Simulation summary

| Formula | Symmetry | System | Functional | Remark | Result |
|---|---|---|---|---|---|
| MgGe$_{2}$Zn$_{4}$O$_{7}$ | R3m | - | MACE-MPA-0 (machine-learned potential) | - | minimum optical phonon frequency ω$_{min}$ at the Γ point (imaginary modes negative) -36.42 cm-1 |
| PtMo$_{2}$B$_{2}$ | Immm | - | GGA-PBEsol | - | electrical resistivity at 300 K 28.9 μΩ-cm |
| MoTiCSi | Pmm2 | - | r²SCAN | - | volume 13.3 Å³ per atom |
| ordered Cd$_{0.2}$Hg$_{0.4}$Zn$_{0.4}$Se | R3m | - | SevenNet-0 (machine-learned potential) | - | minimum optical phonon frequency ω$_{min}$ at the Γ point (imaginary modes negative) 19.80 cm-1 |
| monoclinic PtZnSrO4 | #10 | - | WC | - | calculated bandgap 1.54 eV |
| Ga$_{3}$Ni$_{2}$Co | P4/mmm | at 6 GPa | r²SCAN | - | density of states within about 0.2 eV of the Fermi energy 0.464 states/eV per atom |
| HfTe | I4$_{1}$md | - | PET-OMat-S (machine-learned potential) | - | volume 23.6 Å³ per atom |
| Ti2Cr | Cmcm | +2.4% uniaxial strain along [010] | r²SCAN | without LO-TO splitting | highest phonon wavenumber at q = 0 (without LO–TO splitting) 272 cm-1 |
| iron vanadate | F222 | - | rev-vdW-DF2 | - | net magnetization 0.00 μ_B/atom |
| AuK$_{2}$Br$_{2}$Cl$_{2}$ | Cmmm | -0.5% biaxial strain in the (001) plane | vdW-DF3-opt1 | - | density of states within about 0.2 eV of the Fermi energy 0.405 states/eV per atom; strain energy per atom 0.185 meV atom⁻¹; average in-plane stress (σ$_{xx}$ + σ$_{yy}$)/2 (tensile > 0) -0.215 GPa |
| PrSF | P4/nmm | - | WC | - | maximum local spin moment 1.987 μB |
| AlAuTi | F-43m | on the lattice of HfAuAl | rev-vdW-DF2 | - | calculated minimum direct energy gap 0.726 eV |
| Li4AgCl5 | R3m | - | HSE12s | - | calculated bandgap 4.40 eV |
| AgIrSc$_{2}$ | P4/mmm | - | vdW-DF-cx | - | density of states within about 0.2 eV of the Fermi energy 0.678 states/eV per atom; Fermi velocity averaged over the Fermi surface 3.620 10⁵ m/s |
| ruthenium tetroxide | I-42m | at 6 GPa | rVV10 | - | minimum optical phonon frequency ω$_{min}$ at the Γ point (imaginary modes negative) 161.2 cm-1 |
| Sn$_{2}$Ge$_{4}$SeTe$_{5}$ | P3m1 | - | LDA | - | calculated minimum direct energy gap 0.400 eV |
| Pd$_{2}$SrSiAs | I4mm | on the lattice of SrPd2SiP | rev-vdW-DF2 | - | calculated bandgap 0.00 eV |
| ordered RbAuSe$_{0.5}$Te$_{0.5}$ | Amm2 | - | HSE | - | calculated bandgap 2.57 eV |
| B19 RhMo | - | - | PBEsol+SOC | - | volume 14.2 Å³ per atom |
| wurtzite aluminum nitride | - | +3.38% shear strain between [0001] and [11-20] | r²SCAN | - | mean nearest-neighbour distance 1.882 angstrom; distance from nitrogen to the closest atom in its first coordination shell 1.882 angstrom; longest N–X distance (X = first-shell neighbor) 1.900 angstrom |
| Cu$_{2}$MgBa | R-3m | - | r2SCAN+rVV10+SOC | - | formation energy from the elements -0.01 eV atom⁻¹ |
| antiperovskite AlLa$_{3}$C | - | - | PET-OMat-S (machine-learned potential) | - | volume 28.1 Å³ per atom |
| CrCu$_{2}$O$_{2}$ | P-3m1 | - | GGA-PBEsol | not the ground state | formation energy from the elements -1.06 eV atom⁻¹ |
| Zn$_{3}$AsCl$_{3}$ | Pm | - | GGA-PBEsol | - | hole effective mass (harmonic mean over directions) 0.291 m_e; polycrystalline shear modulus in the Voigt-Reuss-Hill approximation 12.46 GPa; VRH-averaged elastic modulus E 32.40 GPa; Poisson's ratio (Hill) 0.300; isotropic aggregate V$_{P}$ 3.494 km/s; transverse acoustic velocity v$_{T}$ in polycrystalline form 1.866 km/s |
| MgCd3Te4 | I-42m | - | r²SCAN | - | volume 34.9 Å³ per atom |
| Au$_{4}$LiY | R3m | - | WC | doubtful: it includes the strain energy of another functional's geometry | formation energy from the elements -0.62 eV atom⁻¹ |
| AgZn3InO5 | P1 | - | GGA-PBEsol | - | theoretical density 6.242 g/cm^3; mean nearest-neighbour distance 1.996 angstrom; lattice parameter a 5.421 angstrom; b-axis lattice constant 5.808 angstrom; cell length c 8.904 angstrom; avg. NN distance at the O site (4 neighbors) 2.063 angstrom |
| ordered BiSbS$_{0.5}$Se$_{0.5}$Te$_{2}$ | Cm | -2% uniaxial strain along [001] | r2SCAN+D3(BJ) | - | lattice parameter a 20.42 angstrom; b-axis lattice constant 4.262 angstrom; cell length c 7.194 angstrom; theoretical density 6.867 g/cm^3; mean nearest-neighbour distance 2.901 angstrom; distance from sulfur to the closest atom in its first coordination shell 2.569 angstrom |
| PbSnBe$_{2}$Sb$_{4}$ | I-4 | - | GGA-PBEsol | - | density of states within about 0.4 eV of the Fermi energy 0.137 states/eV per atom; polycrystalline shear modulus in the Voigt-Reuss-Hill approximation 26.67 GPa; VRH-averaged elastic modulus E 67.79 GPa; ω$_{max}$(Γ) of the simulation cell 495.9 cm-1; mixing enthalpy with respect to I-42d BeSnSb$_{2}$ and I-42d BePbSb$_{2}$ 0.822 meV atom⁻¹; Poisson's ratio (Hill) 0.271 |
| chalcopyrite cadmium silicon arsenide | - | +3% shear strain between [110] and [001] | HSE | without LO-TO splitting | highest phonon wavenumber at q = 0 (without LO–TO splitting) 397 cm-1 |
| YRbS$_{2}$ | R-3m | on the lattice of CsYS2 | r²SCAN | without LO-TO splitting | highest phonon wavenumber at q = 0 (without LO–TO splitting) 260 cm-1 |
| Mo$_{2}$TaZr | Fm-3m | on the lattice of ZrTaNb2 | SCAN | - | density of states within about 0.2 eV of the Fermi energy 1.296 states/eV per atom; Fermi velocity averaged over the Fermi surface 4.719 10⁵ m/s |